{"formula": "Ti3Se2O4", "sg": "No. 5", "case": "+3% biaxial strain in the (001) plane, other dimensions held", "xc": "DFT (PBE)", "⟨d_NN⟩ [Å]": 1.961, "smallest first-neighbour distance of selenium [Å]": 2.423, "longest Se–neighbour distance in the first coordination sphere [Å]": 2.450}
{"formula": "BeGeAs2", "sg": "No. 160", "case": "on the lattice of BeSnAs2", "xc": "DFT-LDA", "DOS within ~0.2 eV of E_F [states/eV per atom]": 0.070}
{"formula": "cubic ZrO2", "case": "at 2 GPa", "measured": "ZrO2 (monoclinic, P21/c) at ambient pressure: highest zone-centre phonon = 757 cm⁻¹ (highest Raman-active mode, Raman spectroscopy)", "xc": "SevenNet-0 (machine-learned potential)", "remark": "without LO-TO splitting", "top zone-centre optical mode [1/cm]": 558}
{"formula": "ordered Mg0.5Zn0.5O", "sg": "No. 31", "xc": "rigid-ion Morse (force field)", "cell volume per atom [Å³ per atom]": 12}